Crystal  Symmetry  Functional  Result
CdCa2P2  Cmc2_1, orthorhombic  r2SCAN  ∂E_g/∂p -29.1 meV/GPa; calculated band gap volume deformation potential 1.49 eV; bulk modulus 51.3 GPa
Zn2(AsO4)(OH)  Pnnm  r2SCAN  hole effective mass along the b axis 1.4 m_0; effective mass of holes in the c direction 2.9 m_0; hole mass along the a-axis 6.2 m_0
Au4Pd2La  I4/mmm, tetragonal  r2SCAN  Pd–Pd nearest-neighbor distance 2.72 angstrom; Au–Au nearest-neighbor distance 2.77 angstrom; first-neighbor distance r(La–Au) 3.01 angstrom
InV5  Cmmm, orthorhombic  r2SCAN  3d-projected electron count per V site in the occupied bands 3.9; barycentre of the filled part of the V 3d band referenced to the Fermi energy -1.69 eV; 5s-projected electron count per In site in the occupied bands 1.2; barycentre of the filled part of the In 5s band referenced to the Fermi energy -6.62 eV; 5p-projected electron count per In site in the occupied bands 2.7; barycentre of the filled part of the In 5p band referenced to the Fermi energy -3.02 eV